Simulation summary

* methylated amorphous SiO2 with 2.8 Si-CH3/nm² and 1.4 OH/nm² (model of SiOCH), reaction O-H* + Ta(NtBu)(NMe2)3 → O-Ta(NtBu)(NMe2)2* + HNMe2 (Ta(NtBu)(NMe2)3 = (tert-butylimido)tris(dimethylamido)tantalum) at a full inhibitor layer of (dimethylamino)trimethylsilane (bound by SiMe3(NMe2) + H* → SiC3H9* + C2H7N; 0.7 per nm²), A = 1.45 nm², P = 10 Pa: transition-state theory on optB88-vdW//r²SCAN+rVV10 (remark: not checked against measurements; one patch of a glass that a learned potential made; the slab may have a lower form; with estimated vibrations) Arrhenius activation energy for reaction from the adsorbed state (250 °C) 0.55 eV, log10 of the rate constant from the adsorbed state in s⁻¹ at 250 °C 7.3, log10 of the reverse rate constant in s⁻¹ at 250 °C 5.5, 250 °C desorption rate constant of the gaseous product, as log10(k/s⁻¹) 12.8, log10 of the reactive sticking probability at 250 °C -1.1
* gas-phase reaction Al(CH2CHCH2)(N(CH3)2)2 → Al(CH2CHCH)(N(CH3)2) + HN(CH3)2: rev-vdW-DF2//PBE0-D3(BJ) (remark: the same calculation in ωB97M-V missed its lab check on main-group barriers; the saddle lies below the separated products) activation enthalpy at 298 K (one step) 137.1 kJ/mol
* Al(CH3)F2/Rh(211) adsorption system: rev-vdW-DF2 (remark: some starts fell apart, so it may be short-lived) ΔE_ZPE,ads 0 eV, Bader charge on the adsorbate (net) 0.36 e, work-function difference between the surface with and without the adsorbate, one adsorbate per 1.07 nm² 0.39 eV, maximum harmonic vibrational wavenumber of the adsorbate 3006 cm⁻¹
* isolated system of one neutral hydrogen atom and one neutral iron atom, head-on approach along the lowest potential curve found, at the stated c.m. energy: scalar-relativistic PBE0 (remark: not checked against measurements) classical turning point at 1000 eV 0.1525 Å, classical turning point at 3000 eV 0.0750 Å
* CsCl-type TiBe, structure optimized with r2SCAN: PBEsol + Boltzmann transport with a constant mean free path (remark: not checked against measurements) three-axis-averaged transverse orbital Δρ/ρ(0) at Bℓ = 100 T nm (ℓ the mean free path) 2.1 %, three-axis-averaged transverse orbital Δρ/ρ(0) at Bℓ = 1000 T nm (ℓ the mean free path) 92 %, longitudinal orbital magnetoresistance Δρ/ρ at Bℓ = 100 T nm, averaged over three axes 1.5 %, longitudinal orbital magnetoresistance Δρ/ρ at Bℓ = 1000 T nm, averaged over three axes 24 %
* BPSG oxide with atomic ratios B/Si = 3/14 and P/Si = 2/14 (simulation cell Si28B6P4O75), one Kr atom, energetically preferred site in one glass model, centered 2.98 Å from the nearest atom of the unperturbed network, closest approach Kr–O at 3.12 Å: r²SCAN+rVV10 (remark: not checked against measurements; the glass is a bond-switching model) ΔE_sol (free gas → dissolved state, negative if exothermic) -0.23 eV, zero-point correction to the dissolution energy 0.01 eV
* single Li atom on freestanding pristine monolayer PtS2 in the 1T phase, where the adatom comes to rest: r²SCAN+rVV10 (remark: this method missed its lab check) vertical distance from the sheet midplane 2.76 Å
* splitting of chemisorbed AlH(CH3) into adsorbed Al(CH3) and a hydrogen adatom on Al-terminated θ-CuAl2(001): harmonic transition-state theory on RPBE//rev-vdW-DF2 (remark: the surface itself rearranges) log10(k1/s⁻¹), forward step, T = 200 °C 9.2, log10(k1/s⁻¹), forward step, T = 300 °C 10.0, log10(k1/s⁻¹), forward step, T = 400 °C 10.6, log10 of the reverse reaction rate per site in s⁻¹ at unit coverages and 300 °C 12.1